Relaxed structures from a DFT study of interstitial Cu at the Ga core of the 30° Shockley partial in GaSb (F-43m)

They can include metastable forms and reference structures, such as a clean host or a free molecule. Learned potentials proposed many of the starting structures, and made any amorphous part.

The defect in the perfect supercell (CuGa288Sb288, net moment 1 μB), relaxed in r2SCAN:
577
Lattice="22.5373 -21.2484 0 22.5373 21.2484 0 0 0 17.3492" pbc="T T T"
Ga 30.041 -10.625 0
Ga 32.548 -7.077 0.01
Ga 35.057 -3.532 0
Ga 17.533 3.536 -0.001
Sb 17.535 6.192 0
Sb 12.519 9.733 0.003
Sb 20.042 9.737 0.001
Ga 15.037 10.617 0.015
Ga 22.545 10.624 0
Sb 15.031 13.285 0.004
Sb 22.544 13.28 -0.002
Ga 21.287 -17.707 2.165
Sb 21.287 -15.052 2.164
Sb 28.799 -15.052 2.164
Ga 16.279 -14.165 2.164
Ga 23.79 -14.166 2.165
Sb 16.279 -11.51 2.164
Sb 23.788 -11.51 2.165
Sb 31.299 -11.511 2.165
Ga 11.271 -10.625 2.165
Ga 18.782 -10.625 2.164
Ga 26.291 -10.625 2.165
Ga 33.799 -10.616 2.177
Sb 11.271 -7.969 2.165
Sb 18.783 -7.969 2.164
Sb 26.293 -7.969 2.165
Sb 33.803 -7.964 2.172
Ga 13.775 -7.084 2.165
Ga 21.286 -7.084 2.164
Ga 28.796 -7.082 2.167
Ga 36.303 -7.077 2.177
Sb 6.264 -4.427 2.165
Sb 13.775 -4.428 2.165
Sb 21.287 -4.428 2.164
Sb 28.799 -4.426 2.165
Sb 36.311 -4.421 2.165
Ga 8.768 -3.543 2.165
Ga 16.279 -3.544 2.165
Ga 23.79 -3.541 2.165
Ga 31.301 -3.538 2.166
Ga 38.817 -3.54 2.166
Sb 1.255 -0.885 2.165
Sb 8.767 -0.887 2.165
Sb 16.28 -0.888 2.165
Sb 23.791 -0.886 2.165
Sb 31.303 -0.883 2.165
Sb 38.817 -0.884 2.165
Ga 3.759 0 2.165
Ga 11.271 -0.002 2.165
Ga 18.784 -0.003 2.166
Ga 26.295 0 2.165
Ga 33.807 0.004 2.165
Ga 41.321 0.001 2.165
Sb 3.758 2.655 2.164
Sb 11.271 2.654 2.165
Sb 18.786 2.652 2.167
Sb 26.296 2.656 2.165
Sb 33.807 2.659 2.165
Sb 41.32 2.656 2.164
Ga 6.263 3.54 2.165
Ga 13.775 3.537 2.165
Ga 21.288 3.539 2.166
Ga 28.799 3.542 2.165
Ga 36.312 3.542 2.165
Sb 13.776 6.194 2.167
Sb 21.29 6.196 2.166
Sb 28.8 6.198 2.165
Sb 36.312 6.198 2.164
Ga 8.765 7.081 2.166
Ga 16.283 7.072 2.171
Ga 23.794 7.082 2.166
Ga 31.304 7.084 2.165
Sb 16.295 9.727 2.186
Sb 23.796 9.738 2.167
Sb 31.305 9.739 2.164
Ga 18.794 10.624 2.171
Ga 26.299 10.624 2.167
Sb 18.786 13.28 2.167
Sb 26.299 13.28 2.166
Ga 21.291 14.166 2.166
Ga 28.802 14.166 2.165
Sb 21.289 16.822 2.165
Ga 23.793 17.708 2.165
Sb 22.54 -18.593 4.333
Ga 25.043 -17.707 4.333
Sb 17.531 -15.051 4.333
Sb 25.043 -15.052 4.333
Ga 20.034 -14.166 4.333
Ga 27.547 -14.166 4.333
Sb 12.523 -11.51 4.333
Sb 20.033 -11.511 4.333
Sb 27.545 -11.51 4.334
Ga 15.027 -10.624 4.333
Ga 22.536 -10.625 4.333
Ga 30.048 -10.624 4.335
Sb 15.027 -7.969 4.333
Sb 22.538 -7.969 4.333
Sb 30.048 -7.968 4.335
Ga 10.02 -7.083 4.334
Ga 17.531 -7.084 4.333
Ga 25.04 -7.082 4.333
Ga 32.549 -7.078 4.34
Sb 10.02 -4.428 4.333
Sb 17.532 -4.429 4.333
Sb 25.042 -4.427 4.333
Sb 32.554 -4.423 4.335
Sb 40.069 -4.426 4.334
Ga 5.012 -3.541 4.333
Ga 12.524 -3.543 4.333
Ga 20.036 -3.544 4.334
Ga 27.546 -3.54 4.333
Ga 35.058 -3.538 4.335
Sb 5.011 -0.886 4.333
Sb 12.524 -0.887 4.333
Sb 20.037 -0.889 4.334
Sb 27.547 -0.885 4.333
Sb 35.059 -0.883 4.334
Sb 42.573 -0.885 4.333
Ga 0.003 0 4.333
Ga 7.515 -0.001 4.333
Ga 15.028 -0.003 4.333
Ga 22.54 -0.001 4.334
Ga 30.05 0.002 4.333
Ga 37.564 0.001 4.333
Sb 7.515 2.655 4.333
Sb 15.028 2.653 4.334
Sb 22.541 2.655 4.334
Sb 30.052 2.658 4.333
Sb 37.564 2.656 4.333
Ga 10.018 3.539 4.334
Ga 17.533 3.535 4.337
Ga 25.044 3.541 4.334
Ga 32.555 3.545 4.334
Ga 40.068 3.542 4.333
Sb 10.018 6.196 4.334
Sb 17.536 6.191 4.338
Sb 25.045 6.196 4.334
Sb 32.556 6.199 4.333
Ga 12.521 7.081 4.334
Ga 20.038 7.081 4.335
Ga 27.549 7.083 4.334
Ga 35.06 7.083 4.333
Sb 12.524 9.738 4.336
Sb 20.043 9.737 4.338
Sb 27.551 9.739 4.334
Ga 15.028 10.624 4.342
Ga 22.546 10.624 4.337
Ga 30.054 10.625 4.334
Sb 15.029 13.279 4.337
Sb 22.542 13.28 4.335
Sb 30.054 13.28 4.333
Ga 17.532 14.168 4.335
Ga 25.046 14.166 4.334
Sb 25.045 16.822 4.334
Ga 20.037 17.708 4.334
Ga 21.287 -17.707 6.502
Sb 21.287 -15.052 6.501
Sb 28.799 -15.052 6.501
Ga 16.279 -14.165 6.502
Ga 23.79 -14.166 6.501
Sb 16.278 -11.51 6.501
Sb 23.788 -11.511 6.501
Sb 31.302 -11.51 6.502
Ga 11.272 -10.624 6.502
Ga 18.781 -10.624 6.502
Ga 26.291 -10.624 6.501
Sb 11.272 -7.969 6.502
Sb 18.783 -7.969 6.502
Sb 26.292 -7.968 6.501
Sb 33.808 -7.968 6.502
Ga 13.776 -7.084 6.502
Ga 21.287 -7.084 6.502
Ga 28.794 -7.081 6.502
Ga 36.31 -7.08 6.503
Sb 6.264 -4.427 6.502
Sb 13.776 -4.428 6.502
Sb 21.288 -4.428 6.502
Sb 28.798 -4.426 6.502
Sb 36.312 -4.425 6.503
Ga 8.768 -3.542 6.502
Ga 16.279 -3.543 6.502
Ga 23.791 -3.541 6.502
Ga 31.3 -3.537 6.502
Ga 38.816 -3.539 6.502
Sb 1.255 -0.886 6.502
Sb 8.767 -0.887 6.502
Sb 16.28 -0.888 6.502
Sb 23.792 -0.886 6.502
Sb 31.303 -0.882 6.502
Sb 38.816 -0.884 6.502
Ga 3.759 0 6.502
Ga 11.271 -0.002 6.502
Ga 18.785 -0.005 6.503
Ga 26.295 0 6.503
Ga 33.806 0.004 6.502
Ga 41.321 0.001 6.502
Sb 18.786 2.65 6.504
Sb 3.758 2.655 6.502
Sb 11.271 2.654 6.502
Sb 26.297 2.656 6.503
Sb 33.807 2.659 6.502
Sb 41.32 2.656 6.501
Ga 6.262 3.54 6.502
Ga 13.775 3.539 6.502
Ga 21.289 3.539 6.503
Ga 28.8 3.542 6.503
Ga 36.312 3.542 6.502
Sb 13.776 6.195 6.501
Sb 21.29 6.196 6.503
Sb 28.801 6.198 6.503
Sb 36.312 6.198 6.502
Ga 8.765 7.082 6.502
Ga 16.28 7.08 6.503
Ga 23.794 7.082 6.503
Ga 31.304 7.085 6.502
Sb 16.282 9.736 6.504
Sb 23.798 9.738 6.503
Sb 31.306 9.74 6.502
Ga 11.268 10.625 6.502
Ga 18.786 10.625 6.503
Ga 26.301 10.624 6.503
Sb 18.785 13.28 6.502
Sb 26.298 13.28 6.502
Ga 21.29 14.167 6.503
Ga 28.802 14.166 6.502
Sb 21.289 16.822 6.502
Ga 23.793 17.707 6.502
Sb 22.539 -18.593 8.67
Ga 25.043 -17.708 8.67
Sb 17.531 -15.051 8.67
Sb 25.042 -15.052 8.67
Ga 20.035 -14.166 8.67
Ga 27.546 -14.166 8.67
Sb 12.523 -11.51 8.671
Sb 20.033 -11.51 8.669
Sb 27.543 -11.511 8.669
Ga 15.027 -10.625 8.671
Ga 22.536 -10.624 8.669
Ga 30.046 -10.624 8.669
Sb 15.028 -7.969 8.671
Sb 22.538 -7.969 8.671
Sb 30.047 -7.969 8.669
Ga 10.02 -7.083 8.671
Ga 17.531 -7.084 8.671
Ga 25.041 -7.082 8.671
Ga 32.548 -7.077 8.664
Sb 10.02 -4.428 8.671
Sb 17.532 -4.428 8.671
Sb 25.043 -4.427 8.671
Sb 32.555 -4.423 8.669
Sb 40.069 -4.426 8.67
Ga 5.012 -3.542 8.671
Ga 12.524 -3.543 8.671
Ga 20.036 -3.544 8.671
Ga 27.546 -3.54 8.671
Ga 35.058 -3.536 8.669
Sb 5.011 -0.886 8.671
Sb 12.524 -0.887 8.671
Sb 20.037 -0.889 8.671
Sb 27.548 -0.885 8.671
Sb 35.059 -0.881 8.669
Sb 42.573 -0.885 8.67
Ga 0.003 0 8.67
Ga 7.515 -0.001 8.671
Ga 15.028 -0.003 8.67
Ga 22.54 -0.001 8.671
Ga 30.051 0.002 8.671
Ga 37.564 0.002 8.67
Sb 7.514 2.654 8.67
Sb 15.028 2.653 8.671
Sb 22.541 2.655 8.671
Sb 30.052 2.657 8.671
Sb 37.564 2.657 8.67
Ga 10.018 3.539 8.671
Ga 17.533 3.537 8.67
Ga 25.044 3.541 8.671
Ga 32.555 3.545 8.67
Ga 40.068 3.542 8.67
Sb 10.018 6.195 8.67
Sb 17.534 6.193 8.669
Sb 25.045 6.196 8.672
Sb 32.556 6.199 8.67
Ga 12.521 7.08 8.669
Ga 20.037 7.082 8.671
Ga 27.549 7.083 8.671
Ga 35.06 7.083 8.671
Sb 12.524 9.737 8.667
Sb 20.04 9.738 8.67
Sb 27.551 9.738 8.672
Ga 15.027 10.624 8.667
Ga 22.544 10.624 8.67
Ga 30.054 10.625 8.671
Sb 15.029 13.28 8.668
Sb 22.542 13.28 8.671
Sb 30.053 13.28 8.671
Ga 17.533 14.168 8.669
Ga 25.046 14.166 8.671
Sb 25.045 16.821 8.671
Ga 20.037 17.708 8.671
Ga 21.287 -17.707 10.839
Sb 21.287 -15.052 10.838
Sb 28.798 -15.052 10.838
Ga 16.279 -14.165 10.839
Ga 23.79 -14.166 10.838
Sb 16.279 -11.51 10.839
Sb 23.788 -11.511 10.837
Sb 31.297 -11.511 10.837
Ga 11.272 -10.625 10.84
Ga 18.783 -10.625 10.839
Ga 26.29 -10.624 10.837
Ga 33.797 -10.617 10.825
Sb 11.271 -7.969 10.839
Sb 18.783 -7.969 10.839
Sb 26.294 -7.969 10.839
Sb 33.803 -7.965 10.829
Ga 13.775 -7.084 10.839
Ga 21.287 -7.084 10.84
Ga 28.797 -7.082 10.838
Ga 36.302 -7.075 10.826
Sb 6.263 -4.427 10.839
Sb 13.775 -4.428 10.839
Sb 21.288 -4.428 10.84
Sb 28.799 -4.426 10.839
Sb 36.311 -4.42 10.838
Ga 8.767 -3.543 10.839
Ga 16.279 -3.544 10.839
Ga 23.791 -3.542 10.839
Ga 31.302 -3.539 10.838
Ga 38.818 -3.539 10.838
Sb 1.255 -0.885 10.839
Sb 8.767 -0.887 10.839
Sb 16.28 -0.888 10.839
Sb 23.792 -0.886 10.84
Sb 31.303 -0.884 10.839
Sb 38.817 -0.884 10.838
Ga 3.759 0 10.839
Ga 11.271 -0.002 10.839
Ga 18.784 -0.003 10.839
Ga 26.295 0 10.84
Ga 33.806 0.005 10.838
Ga 41.321 0.001 10.839
Sb 3.758 2.655 10.838
Sb 11.27 2.654 10.84
Sb 18.785 2.653 10.84
Sb 26.296 2.656 10.84
Sb 33.808 2.659 10.838
Sb 41.321 2.657 10.838
Ga 6.262 3.54 10.839
Ga 13.775 3.537 10.839
Ga 21.288 3.54 10.84
Ga 28.8 3.542 10.84
Ga 36.312 3.543 10.839
Sb 13.777 6.193 10.836
Sb 21.289 6.196 10.839
Sb 28.8 6.198 10.84
Sb 36.313 6.198 10.839
Ga 8.765 7.081 10.837
Ga 16.281 7.074 10.837
Ga 23.793 7.082 10.84
Ga 31.304 7.083 10.839
Sb 16.288 9.732 10.829
Sb 23.794 9.738 10.84
Sb 31.305 9.739 10.84
Ga 18.791 10.625 10.837
Ga 26.298 10.624 10.839
Sb 18.788 13.28 10.836
Sb 26.298 13.28 10.839
Ga 21.291 14.167 10.839
Ga 28.802 14.166 10.839
Sb 21.289 16.823 10.84
Ga 23.793 17.708 10.839
Sb 22.54 -18.591 13.008
Ga 25.044 -17.707 13.007
Sb 17.531 -15.051 13.007
Sb 25.043 -15.052 13.007
Ga 20.035 -14.166 13.007
Ga 27.546 -14.167 13.007
Sb 12.523 -11.51 13.008
Sb 20.035 -11.51 13.007
Sb 27.541 -11.511 13.005
Ga 15.027 -10.625 13.008
Ga 22.538 -10.625 13.007
Ga 30.041 -10.624 13.003
Sb 15.027 -7.969 13.008
Sb 22.539 -7.969 13.008
Sb 30.048 -7.969 13.008
Ga 10.02 -7.084 13.008
Ga 17.531 -7.084 13.008
Ga 25.042 -7.083 13.008
Ga 32.551 -7.079 12.992
Sb 10.019 -4.428 13.008
Sb 17.532 -4.428 13.008
Sb 25.043 -4.427 13.008
Sb 32.555 -4.423 13.008
Sb 40.071 -4.421 13.008
Ga 5.011 -3.542 13.008
Ga 12.523 -3.543 13.008
Ga 20.035 -3.543 13.008
Ga 27.546 -3.541 13.008
Ga 35.057 -3.532 13.004
Sb 5.01 -0.887 13.008
Sb 12.523 -0.888 13.008
Sb 20.036 -0.887 13.008
Sb 27.547 -0.885 13.008
Sb 35.06 -0.879 13.005
Sb 42.574 -0.882 13.008
Ga 0.004 0.002 13.008
Ga 7.513 -0.003 13.008
Ga 15.028 -0.004 13.007
Ga 22.539 -0.001 13.008
Ga 30.051 0.001 13.008
Ga 37.565 0.002 13.007
Sb 7.512 2.652 13.007
Sb 15.028 2.652 13.007
Sb 22.54 2.655 13.009
Sb 30.052 2.657 13.008
Sb 37.565 2.657 13.008
Ga 10.015 3.536 13.008
Ga 17.532 3.536 13.009
Ga 25.044 3.541 13.009
Ga 32.556 3.542 13.008
Ga 40.069 3.542 13.007
Sb 10.013 6.192 13.007
Sb 17.535 6.192 13.006
Sb 25.045 6.197 13.009
Sb 32.556 6.198 13.008
Ga 12.522 7.063 13.009
Ga 20.038 7.08 13.009
Ga 27.549 7.083 13.009
Ga 35.06 7.083 13.008
Sb 12.514 9.73 13
Sb 20.04 9.737 13.006
Sb 27.549 9.739 13.009
Ga 15.031 10.621 13.002
Ga 22.544 10.624 13.009
Ga 30.053 10.624 13.008
Sb 15.032 13.29 13
Sb 22.543 13.28 13.007
Sb 30.053 13.28 13.008
Ga 17.549 14.173 13.01
Ga 25.047 14.165 13.008
Sb 25.044 16.821 13.008
Ga 20.039 17.712 13.008
Ga 21.289 -17.705 15.177
Sb 28.795 -15.057 15.175
Sb 21.288 -15.05 15.176
Ga 16.279 -14.166 15.176
Ga 23.792 -14.165 15.176
Sb 16.279 -11.51 15.176
Sb 23.79 -11.51 15.176
Sb 31.277 -11.521 15.175
Ga 11.271 -10.625 15.177
Ga 18.783 -10.625 15.176
Ga 26.294 -10.624 15.176
Ga 33.787 -10.631 15.178
Sb 11.271 -7.969 15.177
Sb 18.783 -7.969 15.177
Sb 26.294 -7.968 15.176
Sb 33.799 -7.963 15.178
Ga 13.775 -7.084 15.177
Ga 21.287 -7.084 15.177
Ga 28.797 -7.081 15.177
Ga 36.311 -7.067 15.178
Sb 6.263 -4.428 15.177
Sb 13.775 -4.428 15.177
Sb 21.287 -4.428 15.177
Sb 28.798 -4.426 15.177
Sb 36.313 -4.402 15.175
Ga 8.767 -3.543 15.177
Ga 16.279 -3.543 15.177
Ga 23.791 -3.542 15.177
Ga 31.301 -3.539 15.177
Ga 38.822 -3.532 15.177
Sb 1.255 -0.886 15.176
Sb 8.766 -0.888 15.177
Sb 16.279 -0.888 15.177
Sb 23.791 -0.886 15.177
Sb 31.304 -0.884 15.176
Sb 38.819 -0.879 15.176
Ga 3.758 -0.002 15.177
Ga 11.27 -0.004 15.177
Ga 18.783 -0.003 15.177
Ga 26.295 0 15.177
Ga 33.807 0.002 15.176
Ga 41.324 0.004 15.177
Sb 3.756 2.653 15.176
Sb 11.268 2.651 15.176
Sb 18.784 2.653 15.178
Sb 26.296 2.656 15.177
Sb 33.808 2.657 15.176
Sb 41.323 2.659 15.176
Ga 6.259 3.536 15.177
Ga 13.775 3.527 15.177
Ga 21.288 3.539 15.177
Ga 28.8 3.542 15.177
Ga 36.312 3.542 15.177
Sb 13.776 6.184 15.175
Sb 21.29 6.196 15.177
Sb 28.8 6.197 15.177
Sb 36.312 6.197 15.177
Ga 8.759 7.072 15.177
Ga 16.279 7.062 15.178
Ga 23.793 7.083 15.178
Ga 31.304 7.083 15.177
Sb 16.291 9.73 15.18
Sb 23.794 9.738 15.178
Sb 31.305 9.739 15.177
Ga 18.802 10.631 15.178
Ga 26.297 10.624 15.177
Cu 13.782 11.488 15.166
Sb 18.796 13.283 15.175
Sb 26.297 13.28 15.177
Ga 21.299 14.17 15.178
Ga 28.801 14.165 15.177
Sb 21.29 16.824 15.176
Ga 23.794 17.708 15.177
Sb 22.539 -18.593 17.345
Ga 25.043 -17.708 17.345
Sb 17.531 -15.051 17.345
Sb 25.042 -15.052 17.345
Ga 20.035 -14.166 17.345
Ga 27.546 -14.168 17.345
Sb 12.523 -11.51 17.345
Sb 20.035 -11.51 17.345
Sb 27.542 -11.512 17.346
Ga 15.027 -10.625 17.345
Ga 22.538 -10.625 17.345
Sb 15.027 -7.969 17.345
Sb 22.539 -7.969 17.345
Sb 30.046 -7.97 17.346
Ga 10.019 -7.084 17.345
Ga 17.531 -7.084 17.345
Ga 25.042 -7.083 17.345
Sb 10.019 -4.428 17.345
Sb 17.531 -4.428 17.345
Sb 25.043 -4.427 17.345
Sb 32.555 -4.422 17.346
Sb 40.07 -4.424 17.346
Ga 5.012 -3.542 17.346
Ga 12.523 -3.543 17.346
Ga 20.035 -3.543 17.346
Ga 27.546 -3.541 17.346
Sb 5.011 -0.886 17.345
Sb 12.523 -0.888 17.345
Sb 20.035 -0.887 17.346
Sb 27.547 -0.885 17.346
Sb 35.06 -0.88 17.346
Sb 42.574 -0.884 17.346
Ga 0.003 0 17.345
Ga 7.515 -0.002 17.346
Ga 15.028 -0.005 17.346
Ga 22.539 -0.001 17.346
Ga 30.051 0.001 17.345
Ga 37.565 0.002 17.345
Sb 7.514 2.654 17.345
Sb 15.029 2.651 17.347
Sb 22.54 2.655 17.346
Sb 30.052 2.656 17.346
Sb 37.565 2.657 17.345
Ga 10.018 3.538 17.346
Ga 25.044 3.541 17.346
Ga 32.556 3.543 17.345
Ga 40.069 3.542 17.345
Sb 10.016 6.195 17.346
Sb 25.045 6.197 17.346
Sb 32.556 6.198 17.345
Ga 12.526 7.065 17.34
Ga 20.038 7.08 17.346
Ga 27.548 7.083 17.346
Ga 35.06 7.083 17.345
Sb 27.549 9.739 17.346
Ga 30.053 10.624 17.346
Sb 30.053 13.28 17.345
Ga 17.548 14.169 17.341
Ga 25.048 14.166 17.347
Sb 25.046 16.822 17.346
Ga 20.038 17.709 17.346
